| Crystal | Space group | System | Theory | Remark | Result |
|---|---|---|---|---|---|
| PtSi | Pnma | free-standing 0.9 nm thick (010) film, 5 atomic layers, 300 K, current along [001] | r2SCAN | not checked against measurements | conductance per unit width in the ballistic limit (Fermi energy shifted by -0.2 eV) 3.29 G₀/nm; conductance per unit width in the ballistic limit (Fermi energy shifted by -0.1 eV) 3.19 G₀/nm; conductance per unit width in the ballistic limit (Fermi energy shifted by +0.1 eV) 3.01 G₀/nm; conductance per unit width in the ballistic limit (Fermi energy shifted by +0.2 eV) 3.82 G₀/nm |
| NiAl (nickel monoaluminide) | Pm-3m | free-standing 1.42 nm thick (110) film, at 300 K, for charge transport in the [001] direction in a slab of 7 atomic planes | r2SCAN | not checked against measurements | ballistic conductance per unit width 17.8 G₀/nm; specific ballistic conductance G_b/A 0.973 ×10¹⁵ S/m²; ballistic G/A as a fraction of the bulk value 0.985; relative conductivity σ/σ_bulk (constant-τ approximation, same τ for both) 0.793 |